First-principles data

HSE06-D3(BJ)//r2SCAN+rVV10 predicts that the etch step (*O)SiF3 + HF(g) + H2O(g) → *OH + H2O(g) + SiF4(g) (HF breaking the last Si-O back bond, with H2O as the proton's relay; once the site has reacted with 2 HF) on α-cristobalite SiO2(101) with 4.9 single silanols per nm² (1.63 nm² cell) (remark: r2SCAN+rVV10 missed its lab check on barriers) has an activation barrier (from the adsorbed state) of 1.09 eV, a transition-state energy (relative to the separated reactants) of -0.20 eV, a reverse barrier (from the adsorbed products) of 0.77 eV and an overall barrier (largest rise from any state to a later one, desorption included) of 1.26 eV.